Computed values

When the band of the Si-O stretch of O bonded to Hf and Si (mixed with the symmetric Hf-O stretch of O bonded to Hf and Si; the highest in wavenumber of 3 such; one mode per cell) at the reacting site after the step O-H* + (O)2HfCl2* → (O)3HfCl* + HCl (earlier: HfCl4 binds at O-H and loses Cl as HCl, then the grafted group loses Cl as HCl to another O-H) on amorphous SiO2 with 4.1 OH per nm² (1.5 nm² cell) is calculated with PBEsol (remark: one small patch, and a learned potential made the glass; the product may have lower forms), the mean bond length ⟨r⟩ of the stretching bonds is 1.621 Å.
When the band of the antisymmetric N-C stretch of CH3 bonded to N (mixed with the rock of CH3 bonded to N; the lower in wavenumber of 2 such; one mode per cell) at the reacting site after the step Hf(NMe2)4 → Hf(NMe2)3* + NMe2* on Ru(0001), with a quarter layer of O in hcp hollows (2×2) (1.0 nm² cell) is calculated with r2SCAN+rVV10 (remark: the product may have lower forms), the mean bond length ⟨r⟩ of the stretching bonds is 1.473 Å, the Cartesian force constant of the bonded pair projected onto the bond axis is 17.5 eV/Å² and the relative contribution of the named vibration to the band is 62 %.
We ran r2SCAN+rVV10 on the band of the Hf-O stretch of OH bonded to two Hf (the lower in wavenumber of 2 such; one mode per cell) at the reacting site after the step O-HfCl3* + H2O → O-HfCl2(OH)* + HCl (earlier: HfCl4 binds at O-H and loses Cl as HCl) on hydroxylated (-111)-oriented monoclinic HfO₂ surface with 2.3 × 10¹⁴ terminal and 2.3 × 10¹⁴ bridging OH per cm² (lateral cell size 1.3 nm²) (remark: the product may have lower forms) and found that its mean bond length ⟨r⟩ of the stretching bonds is 2.147 Å and its Cartesian force constant of the bonded pair projected onto the bond axis is 6.5 eV/Å².
We ran rev-vdW-DF2 on the band of the antisymmetric Si-N stretch of N bonded to Hf and two Si (one mode per cell) at the reacting site after the step N-H* + HfBr4 → N-HfBr3* + HBr on β-Si3N4(0001) with 6.0 NH2 and 6.0 NH per nm² (1.5 nm² cell) (remark: the product may have lower forms) and found that its mean bond length ⟨r⟩ of the stretching bonds is 1.713 Å.
When the band of the O-H stretch of OH bonded to two Al (2 modes per cell) at the reacting site before the step O-H* + (O)2HfCl2* → (O)3HfCl* + HCl (earlier: HfCl4 binds at O-H and loses Cl as HCl, then the grafted group loses Cl as HCl to another O-H) on hydroxyl-covered (0001) face of alpha-Al₂O₃ with 15.3 bridged OH groups/nm² (lateral cell size 1.4 nm²) is calculated with PBEsol, the mean bond length ⟨r⟩ of the stretching bonds is 0.974 Å.
When the band of the Si-O stretch of OH bonded to Si (mixed with the bend of OH bonded to Si; motion of the slab's own bonds; one mode per cell) at the reacting site after the step H2O(g) → OH* + H* (at two bonded surface atoms (bare Si and bare Si)) on otherwise H-covered Si(110) (1.3 nm² cell) is calculated with r2SCAN+rVV10 (remark: the product may have lower forms), the mean bond length ⟨r⟩ of the stretching bonds is 1.662 Å, the Cartesian force constant of the bonded pair projected onto the bond axis is 23.7 eV/Å² and the relative contribution of the named vibration to the band is 65 %.